Relaxed structures from a DFT study of interstitial C near the interface of Al2O3 on 4H-SiC(0001)

They can include metastable forms and reference structures, such as a clean host or a free molecule. Learned potentials proposed many of the starting structures, and made any amorphous part.

A periodic cell (Al100C151H8O162Si150, charge -1, net moment 1 μB), relaxed in HSE06:
571
Lattice="10.6706 11.0892 0 -11.5242 11.0892 0 0.2194 0.2714 24.2736" pbc="T T T"
C 7.736 11.865 0.122
C -0.791 3.062 0.221
C -3.803 3.727 0.221
C -4.625 6.64 0.237
C 3.442 7.445 0.235
C 0.42 8.19 0.212
C -5.521 9.609 0.197
C 5.587 9.592 0.197
C -3.344 11.862 0.15
C -1.195 14.152 0.22
C -7.229 15.484 0.16
C 3.846 15.52 0.18
C -0.006 19.281 0.21
C 0.045 0.072 0.297
C 2.222 2.32 0.327
C -7.68 7.5 0.282
C -2.438 8.892 0.271
C -8.525 10.456 0.279
C -0.377 11.149 0.289
C -6.346 12.577 0.334
C 4.738 12.58 0.306
C 1.79 13.404 0.33
C -4.192 14.797 0.257
C -5.051 17.725 0.268
C -2.865 19.973 0.281
C 1.273 5.209 0.375
C -1.653 5.955 0.441
C 0.853 16.315 0.369
C -2.074 17.048 0.44
C 2.611 10.37 0.539
Si -2.509 2.498 0.791
Si 4.747 6.117 0.784
Si -6.371 6.175 0.777
Si -4.217 8.383 0.809
Si 6.887 8.374 0.824
Si -5.037 11.33 0.823
Si 6.045 11.33 0.804
Si -2.907 13.582 0.818
Si 5.16 14.333 0.841
Si 0.458 1.825 0.861
Si -3.383 5.427 0.91
Si 1.659 6.979 0.875
Si -7.188 9.192 0.909
Si 3.927 9.158 0.911
Si -10.237 9.877 0.892
Si 0.881 9.873 0.899
Si -2.098 10.657 0.883
Si 8.986 10.66 0.86
Si 3.048 12.105 0.939
Si 0.04 12.903 0.86
Si -5.902 14.324 0.858
Si -3.796 16.51 0.923
Si 1.263 18.091 0.872
Si 2.639 4.026 0.969
Si -1.201 7.678 0.995
Si -8.039 12.142 0.977
Si 2.199 15.117 0.99
Si -1.619 18.768 0.999
Si -0.41 4.713 1.063
Si -0.824 15.809 1.058
C -2.508 2.502 2.725
C -6.371 6.208 2.713
C 4.735 6.189 2.714
C -4.202 8.418 2.727
C 6.903 8.415 2.738
C -5.06 11.363 2.74
C 6.033 11.363 2.725
C -2.919 13.585 2.746
C 5.165 14.338 2.75
C 0.488 1.787 2.764
C 2.614 4.003 2.828
C -3.376 5.451 2.796
C 1.75 6.948 2.768
C 3.905 9.144 2.796
C -7.216 9.187 2.784
C -10.191 9.906 2.783
C 0.888 9.898 2.803
C -2.086 10.641 2.778
C 9.014 10.648 2.76
C -8.06 12.129 2.825
C 3.04 12.134 2.816
C 0.063 12.867 2.767
C -5.922 14.333 2.762
C 2.183 15.095 2.841
C -3.792 16.537 2.808
C 1.317 18.04 2.78
C -0.389 4.719 2.891
C -1.226 7.685 2.851
C -0.809 15.809 2.89
C -1.646 18.774 2.855
Si -1.234 1.285 3.386
Si -2.112 4.213 3.434
Si -5.09 4.974 3.388
Si 3.044 5.731 3.411
Si -2.947 7.182 3.413
Si -5.921 7.929 3.364
Si 5.19 7.912 3.379
Si -8.918 8.673 3.415
Si 2.183 8.675 3.413
Si -0.809 9.417 3.436
Si -3.789 10.14 3.391
Si 7.308 10.142 3.382
Si -6.761 10.893 3.415
Si 4.331 10.882 3.398
Si -9.775 11.63 3.413
Si 1.329 11.624 3.412
Si -1.651 12.366 3.401
Si -4.63 13.093 3.374
Si 6.454 13.095 3.361
Si -7.617 13.858 3.43
Si 3.477 13.853 3.428
Si -2.527 15.3 3.442
Si -5.505 16.057 3.397
Si 2.611 16.827 3.413
Si -3.365 18.271 3.418
Si -1.232 20.511 3.42
Si 0.908 3.491 3.451
Si 0.051 6.458 3.459
Si 0.481 14.574 3.455
Si -0.369 17.547 3.465
C 0.91 3.493 5.33
C -2.096 4.228 5.32
C 3.04 5.724 5.306
C 0.056 6.456 5.335
C -2.944 7.193 5.305
C -5.925 7.932 5.274
C 5.178 7.922 5.285
C 2.185 8.667 5.307
C -0.806 9.418 5.32
C -3.792 10.144 5.289
C 7.306 10.145 5.282
C -6.776 10.892 5.302
C 4.322 10.885 5.293
C -9.77 11.63 5.303
C 1.33 11.627 5.306
C -1.653 12.371 5.302
C 9.44 12.376 5.29
C -4.643 13.101 5.282
C 6.45 13.102 5.272
C -7.626 13.851 5.315
C 3.472 13.851 5.316
C 0.483 14.579 5.333
C -2.517 15.315 5.326
C -5.506 16.066 5.294
C 5.588 16.069 5.288
C 2.613 16.814 5.308
C -0.371 17.543 5.34
C -3.367 18.281 5.308
C 1.758 19.76 5.308
C -1.23 20.512 5.308
Si 0.476 1.768 5.932
Si 2.617 3.996 5.935
Si -0.381 4.725 5.94
Si -3.374 5.47 5.924
Si 4.748 6.21 5.928
Si 1.762 6.948 5.945
Si -1.235 7.693 5.932
Si -4.224 8.425 5.922
Si 6.878 8.424 5.921
Si -7.203 9.164 5.922
Si 3.897 9.16 5.92
Si 0.907 9.902 5.931
Si -2.089 10.647 5.925
Si 9.008 10.65 5.916
Si -5.069 11.377 5.916
Si 6.027 11.377 5.909
Si -8.06 12.123 5.923
Si 3.04 12.12 5.92
Si 0.054 12.854 5.938
Si -2.944 13.593 5.93
Si 8.148 13.594 5.923
Si -5.914 14.341 5.92
Si 5.181 14.343 5.916
Si 2.192 15.084 5.935
Si -0.804 15.813 5.945
Si -3.796 16.557 5.926
Si 4.32 17.303 5.923
Si 1.336 18.037 5.945
Si -1.659 18.783 5.928
Si 0.479 20.993 5.929
C 0.48 1.768 7.815
C 2.616 3.995 7.821
C -0.379 4.728 7.824
C -3.362 5.479 7.806
C 4.747 6.213 7.816
C 1.76 6.942 7.829
C -1.232 7.697 7.808
C -4.227 8.429 7.809
C 6.872 8.428 7.807
C -7.208 9.168 7.817
C 3.89 9.166 7.816
C 0.911 9.897 7.817
C -2.091 10.651 7.808
C 9.006 10.653 7.801
C -5.08 11.377 7.8
C 6.018 11.377 7.796
C -8.061 12.126 7.806
C 3.04 12.125 7.806
C 0.056 12.857 7.822
C -2.951 13.598 7.818
C 8.145 13.599 7.812
C -5.913 14.349 7.807
C 5.187 14.35 7.805
C 2.191 15.083 7.822
C -0.804 15.815 7.827
C -3.789 16.566 7.806
C 4.322 17.306 7.814
C 1.335 18.03 7.828
C -1.659 18.788 7.804
C 0.482 20.986 7.812
Si -0.815 2.994 8.431
Si -1.658 5.98 8.444
Si -2.52 8.924 8.44
Si -8.488 10.407 8.448
Si -0.373 11.125 8.435
Si -3.385 11.87 8.438
Si 7.712 11.871 8.436
Si -6.349 12.622 8.422
Si 4.751 12.622 8.422
Si -9.333 13.359 8.444
Si 1.769 13.357 8.447
Si -1.239 14.083 8.438
Si -7.198 15.576 8.44
Si 3.902 15.578 8.437
Si -2.084 17.067 8.441
Si 0.048 19.259 8.446
Si -2.947 20.015 8.434
Si -0.802 22.214 8.429
Si 1.33 5.218 8.459
Si -4.638 6.703 8.454
Si 3.465 7.443 8.454
Si 0.475 8.171 8.452
Si -5.502 9.656 8.46
Si 5.596 9.654 8.455
Si 2.613 10.408 8.451
Si -4.211 14.857 8.455
Si 6.888 14.86 8.454
Si 0.904 16.305 8.46
Si -5.064 17.79 8.452
Si 3.039 18.533 8.454
C -0.828 2.983 10.31
C -1.639 6.001 10.315
C -4.632 6.703 10.338
C 0.484 8.162 10.346
C -2.525 8.935 10.316
C 8.571 8.935 10.309
C -0.37 11.114 10.316
C -3.409 11.865 10.33
C 7.689 11.869 10.332
C -6.352 12.638 10.291
C 4.752 12.639 10.293
C -1.255 14.071 10.318
C -7.199 15.573 10.333
C 3.905 15.574 10.33
C -2.068 17.086 10.309
C -5.059 17.786 10.334
C 0.056 19.247 10.337
C -0.798 22.202 10.31
C 1.327 5.204 10.364
C 3.455 7.44 10.351
C 5.584 9.648 10.357
C -5.514 9.653 10.366
C -8.491 10.422 10.351
C 2.612 10.425 10.357
C -9.329 13.368 10.353
C 1.774 13.366 10.357
C -4.204 14.881 10.37
C 6.9 14.888 10.368
C 0.9 16.289 10.366
C 3.029 18.531 10.351
Si 0.471 1.758 10.893
Si 2.623 4.003 10.947
Si -0.411 4.722 10.936
Si 4.763 6.216 10.939
Si -2.101 10.654 10.903
Si 8.996 10.653 10.9
Si 0.049 12.847 10.9
Si -2.973 13.584 10.894
Si 8.128 13.591 10.896
Si -5.906 14.352 10.917
Si 5.202 14.354 10.914
Si 2.203 15.09 10.944
Si -0.84 15.812 10.942
Si 4.337 17.307 10.939
Si 0.477 20.966 10.942
Si -3.31 5.547 11.035
Si 1.753 6.92 10.969
Si -1.24 7.724 10.962
Si -4.224 8.421 10.995
Si 6.873 8.416 10.986
Si -7.223 9.167 10.956
Si 3.876 9.163 10.955
Si 0.908 9.882 10.95
Si -5.124 11.384 10.975
Si 5.974 11.376 10.975
Si -8.039 12.154 10.953
Si 3.068 12.156 10.962
Si -3.738 16.627 11.026
Si 1.325 18.006 10.962
Si -1.668 18.808 10.95
H 0.49 1.713 12.368
H 4.736 6.189 12.429
H 0.077 12.801 12.374
H 4.307 17.279 12.43
O -0.518 4.657 12.518
O -2.027 10.739 12.536
O 9.074 10.737 12.532
O -0.964 15.758 12.524
O 2.774 4.027 12.628
O 1.837 6.88 12.633
O -1.347 7.911 12.615
O -4.185 8.295 12.592
O 6.907 8.279 12.582
O -7.349 9.269 12.607
O 3.748 9.255 12.607
O 0.89 9.693 12.595
O 5.742 11.412 12.599
O -5.352 11.453 12.605
O -7.902 12.251 12.627
O 3.219 12.257 12.639
O -3.103 13.507 12.551
O 8.02 13.536 12.559
O -5.923 14.282 12.588
O 5.203 14.292 12.586
O 2.365 15.113 12.623
O 1.408 17.962 12.624
O -1.777 18.983 12.599
O 0.456 20.767 12.583
O -3.099 5.731 12.659
O -3.523 16.795 12.653
Al -6.857 10.848 13.477
Al 4.246 10.828 13.474
Al -3.416 18.511 13.543
Al -2.982 7.442 13.555
Al -7.512 14.013 13.553
Al 3.619 14.021 13.55
Al -1.712 4.105 13.676
Al 2.023 8.505 13.676
Al -0.939 9.455 13.687
Al -1.984 12.141 13.747
Al 9.141 12.14 13.738
Al -4.633 13.436 13.734
Al -2.179 15.202 13.665
Al 1.582 19.589 13.66
Al -1.361 20.518 13.678
Al 6.496 13.485 13.766
Al 2.542 5.438 13.941
Al 2.125 16.522 13.924
O -0.758 2.616 14.146
O -1.215 13.713 14.119
O -0.643 11.133 14.412
O 10.474 11.114 14.397
O -3.333 3.798 14.588
O -2.395 8.92 14.616
O 2.73 10.145 14.6
O -8.396 10.155 14.586
O -3.588 12.121 14.606
O 7.536 12.135 14.589
O -6.418 13.032 14.626
O 4.736 13.091 14.643
O -3.808 14.859 14.554
O -2.824 19.974 14.594
O 3.915 4.406 14.734
O 2.868 7.101 14.733
O 3.511 15.508 14.72
O 2.452 18.192 14.711
O 0.491 8.838 14.785
O 0.05 19.853 14.759
Al 1.072 11.028 14.869
Al -10.018 11.064 14.873
O 1.567 12.749 14.88
O -9.517 12.775 14.894
O 0.83 15.643 14.939
O 1.265 4.575 14.979
Al 0.26 13.887 15.044
Al 0.705 2.831 15.083
O -1.304 5.234 15.051
O -5.954 10.459 15.123
O 5.149 10.516 15.142
O -1.78 16.296 15.081
O -3.456 6.841 15.24
O -3.913 17.895 15.211
Al -3.11 5.168 15.727
Al -3.638 16.209 15.707
Al -4.45 11.215 15.798
Al 6.702 11.202 15.778
Al 0.149 5.519 16.017
Al -7.29 9.637 16.049
Al -0.292 16.584 15.961
Al 3.829 9.649 16.076
Al -2.95 8.417 16.223
Al 4.341 12.492 16.249
Al -3.368 19.454 16.203
Al -6.83 12.511 16.251
Al -7.125 15.502 16.433
Al 4.024 15.51 16.409
Al 2.838 7.199 16.494
Al 2.42 18.273 16.467
O 0.968 6.946 16.607
Al 0.376 8.664 16.625
O -10.545 10.682 16.619
O 0.574 10.685 16.628
O -0.603 13.497 16.618
O 0.568 17.974 16.616
Al -0.041 19.712 16.581
O -0.126 2.469 16.67
O -5.344 15.462 16.731
O 5.815 15.505 16.75
O -6.582 8.032 16.817
O 4.536 8.053 16.794
O -8.806 8.903 16.844
O 2.326 8.923 16.894
O -3.743 10.049 16.906
O 7.416 10.032 16.861
O -5.178 12.496 16.894
O 6.002 12.503 16.889
O -7.659 11.14 16.99
O 3.473 11.158 17.02
O -7.536 13.886 17.146
O 3.644 13.896 17.13
O -1.794 19.546 17.086
O -1.402 8.486 17.169
O 2.822 16.651 17.244
O -2.154 5.158 17.31
O 3.236 5.572 17.297
O -2.773 16.078 17.322
Al 0.193 0.972 17.547
Al -0.205 12.058 17.539
O -0.146 15.82 17.611
O 0.385 4.774 17.691
O -3.817 7.494 17.714
Al -4.723 14.066 17.723
Al 6.419 14.075 17.697
Al -1.565 14.664 17.706
O -4.23 18.565 17.669
Al -1.036 3.649 17.802
Al -9.191 10.49 17.826
Al 1.929 10.519 17.861
O -3.047 13.659 18.038
O 8.099 13.839 18.102
Al -5.487 7.795 18.199
Al 5.641 7.871 18.186
O 1.402 12.266 18.321
Al -2.454 6.541 18.361
O -9.714 12.2 18.363
Al 1.401 16.33 18.362
Al -3.147 17.386 18.427
Al 1.919 5.175 18.507
O 9.537 11.395 18.472
O 0.589 9.061 18.614
O -1.416 11.266 18.563
Al -8.272 13.201 18.608
Al 2.835 13.263 18.57
O 0.095 20.081 18.637
Al -3.992 10.316 18.695
Al 7.239 10.392 18.658
O 5.613 9.594 18.811
O -5.567 9.484 18.896
Al -1.661 19.869 18.884
Al -1.18 9.096 18.997
O 1.9 14.717 19.145
O -1.001 13.812 19.224
O -0.495 2.744 19.315
O 2.37 3.552 19.253
O -8.467 10.019 19.332
O 5.728 14.582 19.349
O 5.412 6.583 19.435
O -1.283 7.271 19.45
O 2.619 10.177 19.422
Al -2.403 12.575 19.394
Al 8.705 12.665 19.411
O -5.438 14.5 19.375
O -1.835 18.13 19.356
O -5.751 6.477 19.505
O -6.953 12.231 19.454
O 4.155 12.318 19.473
O 8.276 9.309 19.587
O -2.88 9.356 19.631
O -4.185 11.897 19.565
O 6.967 11.965 19.551
O -2.991 5.552 19.745
Al -6.838 10.426 19.689
Al 4.321 10.459 19.665
O 1.254 17.579 19.662
O 1.787 6.444 19.806
Al 1.851 8.446 19.772
O -3.642 16.522 19.85
Al 1.352 19.518 19.822
Al -4.641 5.139 19.943
Al 0.489 14.072 20.038
Al 0.988 2.923 20.194
Al -5.38 16.15 20.15
O 3.559 8.299 20.317
Al -5.582 13.054 20.438
Al 5.46 13.172 20.444
O -7.673 8.192 20.55
Al -1.746 6.309 20.934
Al 4.35 6.893 20.911
Al -2.224 17.312 20.94
Al -6.686 6.92 21.044
O -0.848 9.737 21.015
O 0.917 12.657 20.988
O 4.31 5.085 21.108
O -10.032 12.499 21.073
O -1.288 20.792 21.069
O 0.664 4.312 21.214
O -1.945 12.264 21.185
O 9.18 12.288 21.218
O 0.233 15.368 21.168
Al -2.576 9.215 21.432
Al 8.538 9.189 21.415
O 4.647 10.358 21.406
Al 1.018 16.983 21.416
O 1.412 8.8 21.473
O -6.602 10.334 21.453
Al 10.7 11.384 21.512
Al -0.376 11.453 21.489
O 3.962 13.799 21.525
O 0.965 20.078 21.531
Al 1.335 6.064 21.568
O -7.021 13.461 21.648
O 2.953 16.638 21.613
O -2.888 7.432 21.688
O -0.596 17.956 21.703
O -3.336 18.509 21.684
O -4.675 5.164 21.781
O -0.246 6.883 21.822
O -4.3 13.414 21.812
O 6.739 13.434 21.799
O -5.402 7.888 21.871
Al 2.998 9.543 21.88
Al 2.489 12.7 21.925
O -1.905 4.696 22.015
O 5.563 7.828 21.989
O 7.295 10.347 21.971
O -3.84 10.368 21.985
O -2.244 15.757 22.024
O -4.941 16.207 21.967
Al -8.073 9.316 22.055
Al -8.529 12.506 22.137
O 3.009 6.808 22.423
O 2.498 11.107 22.421
Al -3.258 12.031 22.403
Al 7.809 12.036 22.371
Al -3.484 3.958 22.528
Al -0.042 8.613 22.512
Al -5.356 9.604 22.501
Al 5.771 9.589 22.491
Al -7.34 15.081 22.522
Al -0.475 19.634 22.512
Al -4.246 6.798 22.579
Al -3.799 15.008 22.564
Al 3.49 15.224 22.607
Al -4.695 17.864 22.607
Al -0.307 4.233 22.738
Al -0.656 15.315 22.737
C 3.335 7.889 23.129
O -7.57 8.054 23.147
O -1.78 9.104 23.148
O -8.367 10.933 23.053
O 2.672 2.828 23.154
O -0.212 11.337 23.156
O -11.148 11.405 23.16
O 2.168 13.962 23.157
O 0.773 16.404 23.227
O -2.202 20.176 23.164
O 1.166 5.256 23.257
H -6.144 12.833 23.514
H 4.922 12.842 23.485
H -1.379 6.29 23.628
H -1.802 17.37 23.625
